Calculated properties

With r²SCAN+rVV10, we obtain for 6-layer WSe₂ with AbA BcB AbA BcB CaC AbA stacking (site order: bottom to top, uppercase = anion) (remark: not checked against measurements) a fraction of the VBM state localized on layer 6 from the bottom of 14 %, a CBM energy at 0.56 of the distance from Γ to K, referenced to the top-surface vacuum level of -3.932 eV, a layer 1 contribution to the CBM (layers counted from the bottom) of 9 %, a layer 2 contribution to the CBM (layers counted from the bottom) of 22 %, a layer 3 contribution to the CBM (layers counted from the bottom) of 37 % and a layer 4 contribution to the CBM (layers counted from the bottom) of 23 %.